DFT results

HSE06 predicts that the rubidium uranium gold telluride RbUAuTe$_{3}$ (Cmcm, orthorhombic) (remark: doubtful: it includes the strain energy of another functional's geometry) has an E$_{f}$ of -1.07 eV per atom.
r²SCAN gives intermetallic Ti$_{3}$Mo$_{3}$Al$_{2}$ (R32, rhombohedral) an E$_{f}$ of -0.29 eV per atom.
r²SCAN predicts that the magnesium palladium phosphide MgPd$_{3}$P (P2$_{1}$/m, monoclinic) has an E$_{f}$ of -0.59 eV per atom.
HSE06 predicts that intermetallic Co$_{4}$ZnGa$_{3}$ (R$\bar{3}$m, rhombohedral) (remark: doubtful: it includes the strain energy of another functional's geometry) has an E$_{f}$ of -0.02 eV per atom.
PBEsol predicts that the cesium calcium cadmium iodide Cs$_{2}$CaCdI$_{6}$ (P$\bar{3}$m1, trigonal) has an E$_{f}$ of -1.49 eV per atom.
r2SCAN+rVV10 predicts that intermetallic Ta$_{4}$Mo$_{3}$ (C2/m, monoclinic) (remark: doubtful: it includes the strain energy of another functional's geometry) has an E$_{f}$ of -0.17 eV per atom.
GAM predicts that intermetallic PtCo$_{5}$Al$_{6}$ (Cmmm, orthorhombic) (remark: doubtful: it includes the strain energy of another functional's geometry) has an E$_{f}$ of -0.54 eV per atom.
PBEsol predicts that the zirconium palladium antimonide ZrPd$_{2}$Sb (P6$_{3}$/mmc, hexagonal) has an E$_{f}$ of -0.72 eV per atom.
LDA gives intermetallic HfNb$_{2}$Ir$_{9}$ (P$\bar{3}$m1, trigonal) an E$_{f}$ of -0.72 eV per atom.
BEEF-vdW predicts that the manganese gold carbide Mn$_{2}$AuC (R$\bar{3}$m, rhombohedral) (remark: doubtful: it includes the strain energy of another functional's geometry) has an E$_{f}$ of -0.02 eV per atom.
MS0 gives In3GaScAlP6 (C2) an E$_{f}$ of -0.49 eV per atom.
LDA gives the titanium cobalt silicide Ti$_{3}$Co$_{2}$Si$_{3}$ (Cmcm, orthorhombic) (remark: doubtful: it includes the strain energy of another functional's geometry) an E$_{f}$ of -0.87 eV per atom.
PBEsol predicts that Ag3AuSn2Ti2Te8 (C2) has an E$_{f}$ of -0.17 eV per atom.
PET-OMAD-S (machine-learned potential) gives intermetallic Zr$_{3}$RuRh$_{2}$ (P$\bar{3}$m1, trigonal) an E$_{f}$ of -0.71 eV per atom.
rVV10 predicts that a two-dimensional (2D) nanosheet of mercury platinum chloride HgPtCl$_{6}$ (C2/m, monoclinic) (1L) has an E$_{f}$ of -0.56 eV per atom.
PBEsol predicts that AgCu$_{3}$Ge$_{4}$P$_{4}$S$_{4}$ (R3m, rhombohedral) has an E$_{f}$ of -0.21 eV per atom.
rSCAN predicts that intermetallic Zr$_{2}$WCr$_{2}$Mo (C2/m, monoclinic) (remark: doubtful: it includes the strain energy of another functional's geometry) has an E$_{f}$ of 0.04 eV per atom.
r²SCAN predicts that Ca$_{3}$PCl$_{3}$ (Pm$\bar{3}$m, cubic) has an E$_{f}$ of -2.30 eV per atom.
LDA predicts that the beryllium mercury telluride BeHg$_{3}$Te$_{4}$ (Amm2, orthorhombic) has an E$_{f}$ of -0.11 eV per atom.
LDA predicts that SiGe (P2$_{1}$, monoclinic) (remark: doubtful: it includes the strain energy of another functional's geometry) has an E$_{f}$ of 0.14 eV per atom.
SevenNet-0 (machine-learned potential) gives Sr$_{4}$SbTe$_{2}$Cl (I4/mmm, tetragonal) an E$_{f}$ of -1.65 eV per atom.
r2SCAN+rVV10 predicts that a two-dimensional (2D) nanosheet of CoTeMoO$_{6}$ (P2$_{1}$2$_{1}$2, orthorhombic) (1L) (remark: not the ground state) has an E$_{f}$ of -1.55 eV per atom.
r2SCAN+SOC gives intermetallic ScPtGaAl (Cmc2$_{1}$, orthorhombic) an E$_{f}$ of -1.01 eV per atom.
GAM predicts that intermetallic TiTaNbMn$_{3}$ (I4/mmm, tetragonal) (remark: doubtful: it includes the strain energy of another functional's geometry) has an E$_{f}$ of 0.05 eV per atom.
MACE-MPA-0 (machine-learned potential) predicts that In2S3 (I41/amd) has an E$_{f}$ of -0.56 eV per atom. Experiment gives In2S3 (I41/amd) a formation enthalpy of -85 kcal/mol (298 K).
LDA predicts that intermetallic Zr$_{2}$Zn$_{3}$ (Cmcm, orthorhombic) (remark: doubtful: it includes the strain energy of another functional's geometry) has an E$_{f}$ of -0.24 eV per atom.
PBEsol predicts that wurtzite cadmium oxide (P6$_{3}$mc, hexagonal) has an E$_{f}$ of -1.02 eV per atom. In experiments on CdO (fcc, Fm-3m), the formation enthalpy is -1.338 eV/atom (298 K).
PBEsol gives the strontium calcium selenide SrCa$_{5}$Se$_{6}$ (P$\bar{6}$2m, hexagonal) an E$_{f}$ of -1.91 eV per atom.
HSE06 gives intermetallic V$_{6}$Cr$_{3}$MoAl$_{2}$ (I4mm, tetragonal) an E$_{f}$ of 0.08 eV per atom.
LDA gives the copper thallium indium telluride Cu$_{4}$Tl$_{3}$InTe$_{8}$ (C2, monoclinic) (remark: doubtful: it includes the strain energy of another functional's geometry) an E$_{f}$ of -0.01 eV per atom.
r²SCAN gives Mg4Pt5Al (P4/mmm) an E$_{f}$ of -0.96 eV per atom.
MACE-MPA-0 (machine-learned potential) predicts that FeCo7Ni2 (P3m1) has an E$_{f}$ of 0.02 eV per atom.